Calculated properties

We ran HSE06 on Mg4SnTe5 (space group Imm2) and found that its lattice constant a is 4.582 Å, its lattice constant b is 23.92 Å, its lattice constant c is 6.536 Å, its density is 3.958 g/cm³, its mean distance to the nearest neighbour is 2.821 Å and its mean distance from Te to its 4 nearest neighbours is 2.863 Å. We ran r2SCAN on Zr substituting for Sc in ScNi2P2 (space group P-3m1) (1 in 6) and found that its density of states within about 0.4 eV of the Fermi level is 0.678 states/eV per atom. We ran SCAN on a KO3I(010) slab (space group P21/m) (9.6 Å thin film) (remark: doubtful: it includes the strain energy of another functional's geometry) and found that its surface energy is 0.2 J/m2. We ran MS-PBEl on a TaNb6Co6(10-11) slab (space group R-3m) (4.2 Å thin film) and found that its magnetic moment is 0.4 μB/atom. We ran SG4 on a neutral germanium-on-vanadium antisite (6-fold site) in V5GaGe2 (space group C2/c) (32-atom simulation cell) and found that its density of states within about 0.4 eV of the Fermi level is 0.831 states/eV per atom. We ran vdW-DF3-opt2 on an arsenic-on-tellurium substitution (next to 3 Sb) in a sheet of ScSbSe2Te (on 1 of 6 sublattice sites) (remark: doubtful: it includes the strain energy of another functional's geometry) and found that its substitution energy is 0.5 eV. We ran r2SCAN on a tellurium-on-arsenic substitution in Cu3AsS4 (space group I-42m) (on 1 of 5 sublattice sites) and found that its density of states within about 0.4 eV of the Fermi level is 0.297 states/eV per atom. We ran PBEsol on MgHg2Hf3Ti3Ag3 (space group Cmm2) and found that its bulk modulus is 108 GPa. When a neutral Se vacancy (site 2 of 2) in AgSe2O5 (space group P-1) (32-atom cell) is calculated with HSE06+D3(BJ), the net spin moment of the cell is 0.000 μB and the largest spin moment on one atom is 0.567 μB. When an AlGeO3(10-10) slab (space group P-31m) (4.2 Å thin film) is calculated with WC, the ionization potential is 6.6 eV. When the (001) surface of AuZn (space group P213) (7.5 Å film) is calculated with vdW-DF3-opt1, the computed band gap is 0.0 eV. When bulk AuZn (CsCl type, Pm-3m) is measured, the band gap is 0 eV (a metal, no gap). We ran MACE-MPA-0 (machine-learned potential) on a tin-on-sulfur substitution in cinnabar (mercuric sulfide) (space group P3221) (on 1 of 12 sublattice sites) (remark: doubtful: it includes the strain energy of another functional's geometry) and found that its substitution energy is 0.9 eV. We ran HSE06 on a neutral missing magnesium atom (next to 8 Mg, 5 Pt and 2 Zr) in Mg3ZrPt2 (space group Pmc21) (24 atoms per supercell, pure elements as reference) (remark: doubtful: it includes the strain energy of another functional's geometry) and found that its formation energy is 2.1 eV. When the (010) face of yttrium zirconate (Y2Zr2O7) (space group C2/m) (9.4 Å thin film) is calculated with r2SCAN, the electron affinity is 1.8 eV. We ran SevenNet-0 (machine-learned potential) on a neutral Ce vacancy (21-fold site) in CeNiB4 (space group I4/mmm) (24-atom cell, from the pure elements) and found that its formation energy is 4.4 eV. When NiAg2Al4 (space group I4mm) is calculated with PBEsol (remark: without LO-TO splitting), the highest zone-center phonon is 301 cm-1. When a sheet of Mo2S2SeTe (space group C2/m) (1 layer) is calculated with r2SCAN+D3(BJ) (remark: doubtful), the hole mass (harmonic mean over directions) is 0.643 m_e. When Ba3Hf3AsP5 (space group Cm) is calculated with LDA (remark: doubtful: it includes the strain energy of another functional's geometry), the formation energy is -1.1 eV/atom. We ran HSE06 on a Cs2Li3At5(010) slab (space group C2/m) (4.8 Å thin film) and found that its computed smallest direct gap is 4.357 eV. When Nb4BC (space group Fdd2) is calculated with MACE-MPA-0 (machine-learned potential), the shear modulus (Hill average) is 67.24 GPa, the Young's modulus (Hill average) is 183.5 GPa, the highest zone-centre vibration of the computed cell is 571.3 cm⁻¹, the energy of mixing from Nb2C and Nb2B in the Pnnm structure is -5.938 meV/atom, the Poisson's ratio (Hill average) is 0.365 and the longitudinal speed of sound in a polycrystal is 6.434 km/s. When a (010) film of Pd3Te2 (about 11 Å thick, with S for the outermost Te) is calculated with PBEsol (remark: doubtful), the density of states within about 0.2 eV of the Fermi level is 0.508 states/eV per atom. We ran LDA on a strontium-on-titanium substitution (6-fold site) in epsilon-titanium monoxide (on 1 of 18 sublattice sites) and found that its density of states within about 0.4 eV of the Fermi level is 0.210 states/eV per atom. When an antimony-on-molybdenum substitution (site 1 of 2) in Mo2V2S3Te5 (space group P3m1) (on 1 of 6 sublattice sites) is calculated with rVV10, the density of states within about 0.4 eV of the Fermi level is 0.502 states/eV per atom, the spin polarisation near the Fermi level is -7.93 %, the net spin moment of the cell is 5.136 μB and the largest spin moment on one atom is 0.973 μB. We ran LDA on a CrB-type yttrium monosilicide(001) slab (space group Cmcm) (11.4 Å thin film) and found that its work function is 3.4 eV.